Calculated properties

K4H4TeSSe2 (Cm, #8) by PBEsol => formation energy per atom -0.66 eV per atom
Bi2CdTe2Se2 (C2, #5) by HISS+SOC (remark: doubtful: the gap is so narrow that the bands may be crossed or inverted) => theoretical energy gap 0.11 eV
GeSb2Se2Te2 (R-3m, #166), +1% isotropic strain within the (10-10) plane by r2SCAN (remark: without LO-TO splitting) => highest Γ-point phonon frequency 175 1/cm
InZn5Te (P4/mmm, #123) by MACE-MPA-0 (machine-learned potential) => cell volume per atom 20.7 Å^3/atom
PbSnCd2PSb3 (P1, #1) by LDA => theoretical energy gap 0.00 eV
K2MgZnAs2 (P-4m2) by MS2 (remark: doubtful) => hole effective mass (harmonic mean over directions) 0.509 m_e
Mn2GaSi (P4/mmm) by AM05 (remark: doubtful: it includes the strain energy of another functional's geometry) => formation energy per atom -0.26 eV per atom
WGeSi (Cmmm, #65) by HSE06 (remark: without LO-TO splitting) => highest Γ-point phonon frequency 414 1/cm
MoNaCsCl6 (P312, #149) by LDA+U => electronic DOS in a window of about ±0.2 eV centered on the Fermi energy 0.815 states/eV per atom, electron spin polarization in an energy window around EF 100 %, maximum spin magnetic moment on a single atom 1.563 Bohr magnetons
BiKRbCs (F-43m, #216) by PBEsol => lowest zone-center optical phonon frequency (negative if imaginary) 39.17 1/cm
Zn3Fe3Ru2OsTa3 (Imm2, #44) by PBEsol => crystallographic density Dx 13.26 g cm⁻³, mean nearest-neighbour distance 2.595 Å, cell parameter a 4.250 Å, length of lattice vector b 12.75 Å, c 6.006 Å, average distance between Ru and its 8 nearest neighbours 2.598 Å
LiCa2NS (P4/mmm) by r²SCAN+D3(BJ) => median photon energy of the optical transitions 5.878 eV
In3AlAs2Sb2 (Cmm2) by BEEF-vdW => formation energy per atom -0.17 eV per atom
In4RbI5 (I4/m, #87) by r2SCAN (remark: without LO-TO splitting) => highest Γ-point phonon frequency 106 1/cm
La2SrSe2F4 (I4/mmm, #139) by r²SCAN+D3(BJ) => formation energy per atom -3.67 eV per atom
Co2NiSi2 (P3m1, #156) by PBEsol => lowest zone-center optical phonon frequency (negative if imaginary) 125.6 1/cm, basal-plane resistivity due to electron-phonon scattering at 300 K 13.88 μΩ-cm, ρc (phonon-limited, 300 K) 26.20 μΩ-cm, λe-ph 0.271, mean free path of electrons at 300 K 6.880 nm